Computed values

Ba5Ga (P4/mmm), (110) surface, 8.8 Å film by DFT (LDA) (remark: doubtful: it includes the strain energy of another functional's geometry) -> surface energy per unit area 0.6 J m⁻²
V₂IrCo₂ (No. 127) by SCAN+rVV10 (remark: doubtful: it includes the strain energy of another functional's geometry) -> formation enthalpy -0.3 eV atom⁻¹
RhPt5 (P4/mmm), (110) surface, 7.8 Å film by DFT-PBEsol (remark: doubtful) -> density of electronic states g(E) within roughly 0.2 eV on either side of the Fermi level 1.747 states/eV per atom
Zr₃Nb₃Pt₂ (No. 155) by r²SCAN-L -> cell volume per atom 19 Å^3/atom